Computed values

perfluoromethane phase II, at 1.5 GPa
functional: HSE06+D3
maximum distance from F to its first-shell neighbors: 1.325 Å
volume change: -12.71 %

tetragonal HfZr2Li3 (space group I4/mmm)
functional: PET-OMAD-S (machine-learned potential)
heat of formation: 0.4 eV per atom

hexagonal MnMoP2 (space group P63/mmc)
functional: r2SCAN meta-GGA
net spin moment: 0.6 μB/atom

cubic SbS (space group F-43m)
functional: OFR2
remark: doubtful: it includes the strain energy of another functional's geometry
energy per atom referenced to the P-3m1 structure: 552.4 meV/atom

K2LiYb3S6 (space group C2/m)
functional: r2SCAN meta-GGA
volume per atom: 24 A^3/atom

CaCu2AsSb (space group P3m1)
functional: DFT (PBEsol)
calculated density: 5.863 g/cm³
avg. NN distance rNN: 2.508 Å
unit cell dimension a: 3.976 Å
length of lattice vector c: 7.527 Å
d_avg (Cu site to first-shell neighbours): 2.563 Å

trigonal RuIr (space group P-3m1), -3% biaxial strain in the (0001) plane, other dimensions held
functional: r2SCAN meta-GGA
avg. NN distance rNN: 2.610 Å
d_min(Ir–first shell): 2.642 Å
maximum distance from Ir to its first-shell neighbors: 2.734 Å

trigonal Nb4MoSi3C8 (space group P3m1), +1.6% biaxial strain in the (0001) plane
functional: SOGGA
remark: doubtful: the average over energy may be far from the value at the Fermi level itself, and can even change the other way
electronic DOS in a window of about ±0.4 eV centered on the Fermi energy: 0.466 states/eV per atom

orthorhombic NbMnCoPt (space group Pmmm)
functional: r2SCAN meta-GGA
remark: doubtful
Hill shear modulus: 94.71 GPa
Young's modulus (Voigt–Reuss–Hill average): 243.5 GPa
orbital moment m_orb of the most strongly magnetic element: 0.021 μB
Poisson's ratio νH in the Hill approximation: 0.285
longitudinal wave velocity of the polycrystalline aggregate: 5.147 km/s
transverse acoustic velocity vT in polycrystalline form: 2.821 km/s

Al6PSb5 (space group Pmmm), at 1.5 GPa
functional: HSE06 hybrid DFT
electronic DOS in a window of about ±0.4 eV centered on the Fermi energy: 0.395 states/eV per atom

tetragonal La2CuIrAs2O2 (space group P-4m2), -1.5% biaxial strain in the (001) plane
functional: MACE-MPA-0 (machine-learned potential)
volume per atom: 18 A^3/atom

W2Co3Ag3 (space group Amm2), +1.5% shear strain between [100] and [001]
functional: EAM (force field)
remark: doubtful: the cells may differ in a second way, such as a distortion that only some of them made, so their differences needn't come from the stated change
strain-induced change in total energy: -26.92 meV/atom
τ: -3.120 GPa

monoclinic La4AlSbSe2 (space group P2/m)
functional: HISS
electronic DOS in a window of about ±0.2 eV centered on the Fermi energy: 0.240 states/eV per atom

NbS2, sheet, +1% uniaxial strain in its plane, at right angles to a shortest lattice vector
functional: WC
remark: without LO-TO splitting
highest phonon wavenumber at q = 0 (without LO–TO splitting): 399 cm⁻¹

rhombohedral Ga3N2P (space group R32)
functional: HSE06 hybrid DFT
theoretical smallest valence-to-conduction band gap at the same k-point: 2.953 eV

orthorhombic SrAuAl (space group Pnma)
functional: MACE-MPA-0 (machine-learned potential)
lowest zone-center optical phonon frequency (negative if imaginary): 38.00 cm⁻¹